DFT results

CaIr2B2(010) surface (space group Fddd, No. 70), 6.9 Å thick by LDA → calculated E_g 0.00 eV
Hf3Ti2Se9Te (space group P3m1, No. 156), neutral interstitial H (H_i), 45-site supercell, all Δμ = 0 relative to the elemental phases by r²SCAN+D3(BJ) → formation energy E_f 0.85 eV
ZrBi (space group P4/nmm, No. 129), neutral interstitial C (C_i), supercell size: 32 atoms, chemical potential limit: Zr-rich by PET-MAD-S 1.6 (machine-learned potential) (remark: doubtful) → formation energy E_f 0.73 eV
Rb2CuAuCl6 (space group I4/mmm, No. 139) by PBEsol (remark: without LO-TO splitting) → maximum zone-center phonon frequency (no LO-TO splitting) 364 cm⁻¹